DFT results

Formula; Case; Method; Remark; Nuclear quadrupole coupling constant C_Q of ⁶⁷Zn [MHz]
reduced-density amorphous InGaZnO4 (ρ = 5.53 g cm⁻³); "Zn atom (bonded to 4 O; 3.90 Å from the defect) at an O vacancy holding one H (charge -1; as H on metal; the missing O was bonded to 1 Ga and 2 Zn; nearest metals Zn at 1.8 Å, Zn at 2.5 Å, Ga at 2.7 Å, Zn at 3.4 Å and Ga at 3.8 Å)"; HSE06 on r2SCAN geometries; "such values missed their lab check; a learned potential made the glass; metals trap two of the electrons, and in HSE06 such forms are almost never as stable as charge +1"; -19.2